Simulation summary

Formula  Symmetry  Case  Functional  Remark  Result
UCoP2  P4/nmm  (100) surface, 5.5 Å film  SevenNet-0 (machine-learned potential)  -  surface formation energy 1.4 J/m²
RbSeS2  P1  -  optB88-vdW  -  E_f -0.6 eV/atom
CoNi3Mn4  Im-3m  -  MEAM (force field)  -  max. Γ phonon freq. (computed cell) 306.2 cm-1; mixing energy relative to NiMn and CoMn in the Pm-3m structure 7.316 meV atom⁻¹
Ta2V3Mo  R-3m  vanadium-site zirconium (Zr_{V}), site fraction 1/12  SevenNet-l3i5 (machine-learned potential)  -  energy of substitution 1.2 eV
RbK2I3  Immm  (100) surface, 10.0 Å film  LDA  -  ionization potential (IP) 5.6 eV
MgZn2S2Te  Imm2  -  HSE12  -  theoretical smallest direct gap 2.547 eV
Hf6MnVN2  Amm2  -  PBEsol+DMFT  -  theoretical E_gap 0.0 eV
Ga2Al4N3As3  P3m1  arsenic-site silicon (Si_{As}) (next to 1 Al and 3 Ga), site fraction 1/9  r²SCAN  -  energy of substitution 1.0 eV
Au5CuSn6  P-31m  -  MACE-MPA-0 (machine-learned potential)  without LO-TO splitting  highest-frequency Γ mode without LO–TO splitting 168 cm-1
ordered Mg0.5Zn0.5Te  I-42d  (110) slab, 20.0 Å thin film  PBEsol  -  electron affinity 3.5 eV
Co2AlSi  P4/mmm  (110) slab, 7.6 Å thin film  LDA  -  near-Fermi-level density of states (DOS, window half-width ≈ 0.2 eV) 0.877 states/eV per atom
CsRb3F8  Immm  -  HISS+SOC  -  mixing energy relative to CsF2 and RbF2 in the I4/mmm structure 4.195 meV atom⁻¹
Ta3Cu2Al3  P3m1  (11-20) slab, 8.7 Å thin film  HSE06  -  work function φ 4.3 eV
HfTiC2  Pmmn  (100) surface, 9.5 Å film  BLYP  -  work function φ 3.3 eV
TaMo2  P4/mmm  neutral molybdenum vacancy (V_{Mo}) (next to 8 Mo), 24-atom supercell  PBEsol  -  near-Fermi-level density of states (DOS, window half-width ≈ 0.4 eV) 0.736 states/eV per atom
Cs3AgF4  Immm  (100) slab, 8.1 Å thin film  HISS  -  theoretical smallest direct gap 4.200 eV
V5Pt4Pd  P4/mmm  -  LDA  -  near-Fermi-level density of states (DOS, window half-width ≈ 0.4 eV) 0.902 states/eV per atom
Mg3PtAu2  P4/mmm  (101) slab, 6.0 Å thin film  PBEsol  -  near-Fermi-level density of states (DOS, window half-width ≈ 0.2 eV) 0.369 states/eV per atom
Sr3Nb2O7  I4/mmm  niobium-site tantalum (Ta_{Nb}), site fraction 1/4  r²SCAN  -  energy of substitution -0.3 eV
Sc5Al3Ir4Co2Ni2  Pm  -  PBEsol  -  E_f -0.7 eV/atom
Y6AuAg5  P2/m  gold-site zinc (Zn_{Au}), site fraction 1/4  r²SCAN  -  near-Fermi-level density of states (DOS, window half-width ≈ 0.4 eV) 0.653 states/eV per atom
Ni6InSb  P-6m2  neutral antimony on the nickel site (Sb_{Ni}) (site 1 of 2), 24 atoms per supercell, pure elements as reference  rMS-RPBEl  doubtful: it includes the strain energy of another functional's geometry  defect formation energy 1.6 eV
La2Au4GaGe3  C222  -  r²SCAN+SOC  -  near-Fermi-level density of states (DOS, window half-width ≈ 0.4 eV) 0.342 states/eV per atom
UAu2Sn  R-3m  -  PBEsol  -  lattice constant a 4.915 Å; c lattice constant 12.00 Å
HgZnSSe  P2221  -  PBEsol  -  volume per atom 24 A^3/atom
eta-UO3  -  oxygen-site hydrogen (H_{O}) (site 1 of 3), site fraction 1/24  MACE-MPA-0 (machine-learned potential)  -  energy of substitution 3.1 eV
WPd7  I4/mmm  Au substituting for Pd (next to 8 Pd and 4 W), 1 in 28  HSE06  -  near-Fermi-level density of states (DOS, window half-width ≈ 0.4 eV) 0.571 states/eV per atom
MnFe3Co2  Cmmm  (100) surface, 7.9 Å film  SOGGA  -  theoretical E_gap 0.0 eV
Sn2Ag3AuIn2Bi2  P3m1  -  HSE06  -  theoretical E_gap 0.0 eV
Y2Ni4ZnAs3  C222  -  LDA  -  near-Fermi-level density of states (DOS, window half-width ≈ 0.4 eV) 0.569 states/eV per atom
V2Rh3  Immm  -  PBEsol  -  near-Fermi-level density of states (DOS, window half-width ≈ 0.2 eV) 1.053 states/eV per atom; polycrystalline shear modulus in the Voigt-Reuss-Hill approximation 99.62 GPa; isotropic Young's modulus in the Voigt–Reuss–Hill (VRH) scheme 264.9 GPa; polycrystalline Poisson's ratio ν (Hill average) 0.330; longitudinal wave velocity of the polycrystalline aggregate 6.187 km/s; S-wave velocity of the polycrystalline material 3.119 km/s
BaNiSi  P4/nmm  -  PBEsol  -  wavenumber of the lowest-lying optical phonon at the Brillouin zone centre (negative if imaginary) 58.30 cm-1